First-principles data

BaPbTi₂O₆ in R3m / HSE06 / computed band gap 3.74 eV
Ge₂SiO₆ in C2 / DD-r2SCANH with spin-orbit coupling / computed band gap 8.39 eV
TlGaSiTe₄ in I-4 / r2SCAN / computed band gap 1.44 eV
LuCuGe in Pnma / PBEsol / computed band gap 0.00 eV
Na₂HfO₃ in C2/c / HSE06 / computed band gap 6.38 eV
FeBe₃Al₂ in R-3m / r2SCAN / computed band gap 0.00 eV
Al2SeS in R3m / optB88-vdW / computed band gap 1.36 eV
K2ZnBr4 in P21/m / r2SCAN / computed band gap 4.28 eV
LiMgH₃ in R3c / HSE06 / computed band gap 5.14 eV
TlInBr4Cl2 in C2 / HSE06 / computed band gap 2.68 eV
Na7O2Cl3 in I4/mmm / HSE06 / computed band gap 3.58 eV
BiCl3 in R-3 / HSE06+D3 / computed band gap 4.02 eV